With r2SCAN on HSE06 geometries, we obtain for a substitutional K impurity at the Al site in AlN (charge -1, spin 1/2, about Cs symmetry, nucleus: K with 5 N at 2.29 to 3.10 Å, part of the defect, 2.29 Å from the atom with the most spin) a quadrupole coupling constant C_Q of ³⁹K of 5.22 MHz and a site spin magnetisation (Voronoi-cell integration) of 0.049 electrons.
Calculations on a substitutional K impurity at the Ga site in monoclinic Ga2O3 (charge +1, spin 3/2, on the Ga site with 4 O at a mean 1.84 Å, about C1 symmetry, nucleus: K with 6 O at 2.22 to 3.22 Å, part of the defect, 2.22 Å from the atom with the most spin) with DD-PBE0 on HSE06 geometries (remark: a lower, rearranged state exists; the sign means little, as η is near 1) yield a quadrupole coupling constant C_Q of ³⁹K of -4.48 MHz.